Formula & Space group & System & Theory & Remark & Maximum zone-center phonon frequency (no LO-TO splitting) [cm^-1] \\
\hline
GeZr$_2$S$_3$Se$_3$ & P3m1, No. 156 & +0.75% isotropic strain within the (10-10) plane & r2SCAN+rVV10 & without LO-TO splitting & 340 \\
Sc$_2$RuCo & Fm-3m, No. 225 & - & r2SCAN & without LO-TO splitting & 276 \\
KZnSb & P6$_3$/mmc, No. 194 & - & PBEsol & without LO-TO splitting & 210 \\
epsilon-titanium monoxide & - & +1.5% isotropic strain within the (0001) plane & PBEsol & without LO-TO splitting & 562 \\
LaHf$_2$CoIr & Cmcm, No. 63 & - & MACE-MPA-0 (machine-learned potential) & without LO-TO splitting & 158 \\
Ti$_3$Pt$_3$Ge$_2$Si & I-4m2, No. 119 & - & PET-OMAD-S (machine-learned potential) & without LO-TO splitting & 333 \\
Ba$_2$SrLa$_3$Ca$_6$ & I4mm, No. 107 & +3% isotropic strain within the (110) plane & r2SCAN & without LO-TO splitting & 152 \\
Cs$_3$Ta$_2$NbO$_9$ & Cmmm, No. 65 & - & PBEsol & without LO-TO splitting & 720 \\
ZrWCoSi$_2$ & I-4m2, No. 119 & +1.5% isotropic strain within the (110) plane & r2SCAN & without LO-TO splitting & 482 \\
Rb$_2$LaBiTe$_4$ & P2/m, No. 10 & - & r2SCAN & without LO-TO splitting & 139 \\
lanthanum indate (LaInO$_3$) & P6$_3$/mmc, No. 194 & - & PBEsol & without LO-TO splitting & 619 \\
SrCaSb & I4/mmm & at 2 GPa & PBEsol & without LO-TO splitting & 223 \\
Mo$_2$Ru$_3$Ni & P3m1, No. 156 & shear strain of +1.5% between the [11-20] and [1-100] directions & PET-OMat-S (machine-learned potential) & without LO-TO splitting & 245 \\
Ca$_2$Au$_2$PSb & P3m1, No. 156 & 4 GPa & SevenNet-l3i5 (machine-learned potential) & without LO-TO splitting & 202 \\
MoIr & P4/mmm, No. 123 & - & HSE06 & without LO-TO splitting & 165 \\
TiV$_2$Ga$_3$ & Cmmm, No. 65 & [010] axis strained uniaxially by -1.2% & r2SCAN & without LO-TO splitting & 315 \\
InGa$_5$Bi$_6$ & P3m1, No. 156 & 2 GPa & r2SCAN & without LO-TO splitting & 195 \\
NbMoPd & P4/nmm, No. 129 & +2% isotropic strain within the (001) plane & CHGNet 0.3.0 (machine-learned potential) & without LO-TO splitting & 160 \\
TlCdRhBr6 & P312 & on the lattice of TlCdRhCl6 & PET-MAD-S 1.6 (machine-learned potential) & without LO-TO splitting & 255 \\
Mo2Ru2CoIrSi6 & Fmm2 & +2.4% shear strain between [010] and [001] & PET-OMAD-S (machine-learned potential) & without LO-TO splitting & 379 \\
P$_3$O$_4$Br & P4/mmm, No. 123 & - & PBEsol+D3 & without LO-TO splitting & 592 \\
InGaB$_2$N$_4$ & Amm2, No. 38 & uniaxial [010] strain of +3.6%, laterally clamped & r2SCAN & without LO-TO splitting & 921 \\
Pb3SnSe3Te & R3m & - & LDA & without LO-TO splitting & 154 \\
Ge$_7$C & Amm2, No. 38 & +0.8% isotropic strain within the (001) plane & r2SCAN & without LO-TO splitting & 527 \\